Hf3ZrRu4 (C2/m) was studied in PET-OMAD-S (machine-learned potential), where its bulk modulus equals 193 GPa.